cubic La₄PS₃ [Pm3̄m, No. 221] was studied in r²SCAN+rVV10, where its mean Bader charge on lanthanum atoms equals 1.62 e, its mean Bader charge on phosphorus atoms equals -1.85 e and its mean Bader charge on sulfur atoms equals -1.54 e.
Within r²SCAN+rVV10, monoclinic C₁₄H₁₂Cl₂N₂O₂Os [C2/c, No. 15] is found to have an E_form of -0.25 eV atom⁻¹.
Within r²SCAN with spin–orbit coupling, tetragonal ScBa₂O₃F [P4/nmm, No. 129] is found to have a SOC-induced valence-band spin splitting of 0.00 meV, a coefficient α of the SOC-induced valence-band spin splitting of 0.00 eV Å, a spin-splitting energy ΔE (CB) of 0.00 meV and a spin-splitting parameter α of the conduction band of 0.00 eV Å.
SrAgPoF [P4/nmm] was studied in r²SCAN shifted to the HSE06 gap with spin–orbit coupling, where its refractive index perpendicular to the c axis at 589 nm equals 2.98 and its c-axis refractive index at 589 nm equals 3.04.
Within r²SCAN+rVV10 shifted to the HSE06 gap, tetragonal AgCsBr₂ [P4/nmm, No. 129] is found to have a lowest photon energy with direct absorption coefficient α_dir ≥ 1 μm⁻¹ of 3.92 eV, a calculated absorption onset energy minus bandgap of 0.78 eV, a lowest photon energy with direct absorption coefficient α_dir ≥ 10 μm⁻¹ of 4.60 eV, an α_dir(589 nm) of 0.00 per μm and a maximum theoretical PV efficiency for a 0.5-micrometer-thick absorber (direct absorption only) of 0.3 %.
The 99Ru Mössbauer spectrum of RbPdRu2O8 [C2/m] was studied in DFT (r2SCAN), where its isomeric shift of ruthenium referred to Ru metal equals 0.46 mm/s, its Ru Mössbauer quadrupole coupling constant e²qQ equals 0.42 mm/s, its principal component of the electric field gradient at the ruthenium site equals 5.47 ×10²¹ V/m² and its asymmetry parameter of the electric field gradient at Ru equals 0.51.
Within DFT (r2SCAN), Zr2CoIr2CuAl2 [P-4m2] is found to have a total magnetic moment per atom of 0.00 μ_B/atom.
trigonal V₂MnRaLi₂O₈ [P3̄, No. 147] was studied in hybrid DFT (HSE06), where its largest unsigned sphere-projected magnetic moment among manganese sites equals 4.26 Bohr magnetons.